First-principles data

PBEsol predicts that Sc3CoCu2(010) (space group Cmmm, no. 65) (t_film = 6.7 Å) has a mean distance to the nearest neighbour of 2.619 Å, a distance between the film's outermost nuclei of 4.244 Å and a shortest distance between two atoms of 2.601 Å.
optB86b-vdW predicts that Mo substituting for Sc in Sc2SbTe (space group R-3m) (1 in 14) has a density of states within about 0.4 eV of the Fermi level of 0.575 states/eV per atom.
mBEEF predicts that VCr(010) (space group Cmmm, no. 65) (t_film = 10.4 Å) has a work function of 4.91 eV.
r2SCAN gives CaYRh4Sn2(11-20) (space group P-6m2, no. 187) (t_film = 4.4 Å) a surface energy of 1.30 J/m².
HSE06 predicts that LaIn2BiSe4 (space group P2/m, no. 10) has a computed widest gap near the Fermi level of 0.416 eV and a computed gap between filled and empty levels of 0.416 eV.
SevenNet-0 (machine-learned potential) gives a neutral K interstitial in Rb2K2OBr2 (space group I4/mmm) (35-atom cell, from the pure elements) a formation energy of 0.28 eV.
rVV10 predicts that a free-standing 2D crystal of MoSSe (space group R3m, no. 160) (2-layer-thick film) (remark: doubtful) has an ionization potential of 4.70 eV.
SevenNet-0 (machine-learned potential) predicts that Mn2PtNi9 (space group P-3m1, no. 164) has a formation energy of -0.07 eV per atom.
PET-OMat-S (machine-learned potential) predicts that Ge_Ga (next to 8 Ga, 2 La and 2 Sc) in LaScGa6 (space group P4/mmm, no. 123) (1 out of 24) has a substitution energy of -0.06 eV.
PBEsol gives Sr3ZnTa2O9 (strontium zinc tantalate) (space group P-3m1, no. 164) a computed band gap of 3.30 eV.
r2SCAN predicts that NiAs-type AlAs (space group P63/mmc) has a density of states within about 0.4 eV of the Fermi level of 0.190 states/eV per atom.
r2SCAN gives Tc substituting for Re in Ba2CaReO6 (space group I4/m) (1 in 4) (remark: doubtful) a substitution energy of 0.82 eV.
HISS gives Mg4NiRhCo2Sb4 (space group I222, no. 23) a computed band gap of 0.00 eV.
r2SCAN gives neutral V_Mo in CrMoF6 (space group R-3, no. 148) (32-atom supercell) a net spin moment of the cell of 18 μB and a largest spin moment on one atom of 2.610 μB.
r2SCAN gives Mn_Ti (14-fold site) in Ti3Co4Zn (space group R-3m, no. 166) (1 out of 12) (remark: doubtful) a lattice constant a of 4.141 Å, a lattice constant c of 20.33 Å, a mean distance from the doped site to its 14 nearest neighbours of 2.695 Å and a change in volume per atom of -0.844 %.
HSE06 gives Li6Zn5Sn (space group Immm, no. 71) a density of states within about 0.4 eV of the Fermi level of 0.229 states/eV per atom.
TM gives CsZnAs(010) (space group C2/m, no. 12) (t_film = 4.2 Å) (remark: doubtful: it includes the strain energy of another functional's geometry) a surface energy of 0.57 J/m².
LDA gives WTiO4(110) (space group Pmc21, no. 26) (t_film = 7.2 Å) an electron affinity of 4.92 eV.
HSE12+SOC gives InAl3P2As2(11-20) (space group R3m, no. 160) (t_film = 10.0 Å) an ionization potential of 5.99 eV.
r2SCAN gives Ag substituting for Cu in Y2CuAl3 (space group P3m1) (1 in 4) a substitution energy of 0.00 eV.
MACE-MPA-0 (machine-learned potential) predicts that ZrTa2AlC4 (space group P1) has a bulk modulus of 282 GPa.
PBEsol predicts that Sb_S in Pb4SSe3 (space group P-1, no. 2) (1 out of 4) (remark: doubtful) has a substitution energy of 1.89 eV.
PBEsol gives RuIr3Si2 (space group Pmc21, no. 26) a formation energy of -0.51 eV per atom.
r2SCAN predicts that neutral W_Al (site 3 of 3) in WRu6Al5 (space group Cmmm, no. 65) (36-atom supercell) has a density of states within about 0.4 eV of the Fermi level of 0.390 states/eV per atom.
BLYP predicts that Ir substituting for Pt (next to 8 Pt and 4 Zn) in Pt5Pd2Zn (space group I4/mmm) (1 in 25) has a density of states within about 0.4 eV of the Fermi level of 0.952 states/eV per atom.
r2SCAN predicts that Fe substituting for Co (site 2 of 4) in Sc3Co8Cu (space group Cm) (1 in 24) has a density of states within about 0.4 eV of the Fermi level of 0.797 states/eV per atom, a spin polarisation near the Fermi level of -55.34 %, a net spin moment of the cell of 32.48 μB and a largest spin moment on one atom of 2.706 μB.
PBEsol gives TiAlN (space group I-4m2) a volume of 11.7 Å³ per atom.
rMS-RPBEl predicts that Au_Al (site 1 of 3) in MnAl6 (space group Cmcm, no. 63) (1 out of 24) has a density of states within about 0.4 eV of the Fermi level of 0.396 states/eV per atom.
r2SCAN+rVV10 predicts that Zn_Mg (4-fold site) in Mg3Nb6O11 (space group P-3m1, no. 164) (1 out of 6) has a substitution energy of 2.58 eV.
HSE06 predicts that Sb_Nb in wolframite-type scandium orthoniobate (space group P2/c, no. 13) (1 out of 4) has a lattice constant a of 4.804 Å, a lattice constant b of 5.668 Å, a lattice constant c of 5.101 Å, a mean distance from the doped site to its 6 nearest neighbours of 1.988 Å and a change in volume per atom of 0.119 %.
optPBE-vdW predicts that KZnSb(11-20) (space group P-6m2, no. 187) (t_film = 4.5 Å) has an ionization potential of 3.38 eV.
r2SCAN predicts that a (100)-oriented surface of CdSe (cadmium(II) selenide) (space group Pmmn, no. 59) (t_film = 10.8 Å) has an electron affinity of 4.32 eV. As measured, CdSe (hexagonal, P63mc) has an electron affinity of 4.95 eV.